Computed values

BLYP gives Ag3Ge (Pm-3m) a calculated energy gap of 0.00 eV.

DFT (PBE) gives Ga₂Al₃P₃As₂ (R3m) (uniaxial strain ∥ [0001]: +0.75%) an energy difference ΔE with respect to the unstrained lattice of 0.498 meV/atom and a σ_uniaxial (tensile > 0) of 1.021 GPa.